When an O atom (bonded to 1 In and 2 Ga; to 1 In, 2 Ga and 1 Zn without the defect; 2.85 Å from the defect) at an O vacancy (charge +2; the missing O was bonded to 2 In and 2 Ga; nearest metals In at 2.3 Å, Ga at 2.5 Å, In at 2.6 Å, Ga at 3.0 Å and Ga at 3.3 Å) in amorphous InGaZnO4 with a low mass density of 5.53 g cm⁻³ is calculated with HSE06 on r2SCAN geometries (remark: such values missed their lab check; a learned potential made the glass), the C_Q(¹⁷O) is 5.78 MHz.

When an O atom (bonded to 2 Ga and 1 Zn; 2.08 Å from the defect) at interstitial H (charge +1; as a hydroxyl; nearest metals Ga at 2.5 Å, Ga at 2.5 Å, Zn at 2.6 Å, Zn at 2.9 Å and Ga at 3.1 Å) in amorphous Ga-Zn oxide (Ga:Zn = 5:1) is calculated with LAK on r2SCAN geometries (remark: such values missed their lab check; a learned potential made the glass), the C_Q(¹⁷O) is 4.94 MHz.

When an O atom (bonded to 1 In, 1 Ga and 1 Zn at 1.86 to 2.29 Å) in In-Ga-Zn oxide (amorphous, 2:1:1 metal atomic ratio) (non-defective cell, melt-quench realization 7) is calculated with LAK on r2SCAN geometries (remark: such values missed their lab check; a learned potential made the glass), the C_Q(¹⁷O) is 4.61 MHz.

When an O atom (bonded to 1 In and 2 Ga; to 2 In and 2 Ga without the defect; 2.66 Å from the defect) at an O vacancy (charge 0; the missing O was bonded to 3 In and 1 Ga; nearest metals In at 2.1 Å, In at 2.1 Å, Ga at 2.2 Å, In at 2.4 Å and In at 2.6 Å) in amorphous In-Ga-Zn oxide (In:Ga:Zn = 3:1:1) is calculated with r2SCAN (remark: such values missed their lab check; a learned potential made the glass; it may ionize in a larger cell), the C_Q(¹⁷O) is 4.54 MHz and the ηQ is 0.73.

When an O atom (neighbours Zn at 1.99 Å (which has 4 O), In at 2.16 Å (5 O), In at 2.17 Å (6 O), In at 2.46 Å (3 O); 2.4 Å from the defect) at an O vacancy (charge 0; the missing O was bonded to 3 In and 1 Ga; nearest metals In at 1.4 Å, Ga at 2.1 Å, In at 2.3 Å, In at 2.6 Å and Zn at 3.3 Å) in In-Ga-Zn oxide (amorphous, 3:2:1 metal atomic ratio) is calculated with HSE06 on r2SCAN geometries (remark: such values missed their lab check; a learned potential made the glass; it may ionize in a larger cell; the sign means little, as η is near 1), the C_Q(¹⁷O) is 2.47 MHz and the ηQ is 0.91.

When an O atom (bonded to 2 In and 2 Zn; 2.63 Å from the defect) at an O vacancy (charge 0; the missing O was bonded to 4 In; nearest metals In at 1.7 Å, In at 1.9 Å, In at 2.1 Å, In at 2.6 Å and Zn at 3.2 Å) in In-Ga-Zn oxide (amorphous, 5:1:3 metal atomic ratio) is calculated with LAK on r2SCAN geometries (remark: such values missed their lab check; a learned potential made the glass; it may ionize in a larger cell), the C_Q(¹⁷O) is 1.25 MHz.

When an O atom (bonded to 1 In, 1 Ga and 1 Zn; 2.91 Å from the defect) at interstitial H (charge +1; as a hydroxyl; nearest metals Ga at 2.2 Å, Ga at 2.5 Å, Ga at 2.7 Å, In at 2.8 Å and Ga at 3.3 Å) in In-Ga-Zn oxide (amorphous, 2:2:1 metal atomic ratio) is calculated with LAK on r2SCAN geometries (remark: such values missed their lab check; a learned potential made the glass), the C_Q(¹⁷O) is 4.68 MHz.

We ran HSE06 on r2SCAN geometries on an O atom (bonded to 2 In and 1 Ga; 3.35 Å from the defect) at interstitial H (charge +1; as a hydroxyl; nearest metals Zn at 2.5 Å, Ga at 2.5 Å, In at 2.6 Å, In at 2.8 Å and In at 2.9 Å) in In-Ga-Zn oxide (amorphous, 3:1:2 metal atomic ratio) (remark: such values missed their lab check; a learned potential made the glass) and found that its C_Q(¹⁷O) is 5.40 MHz.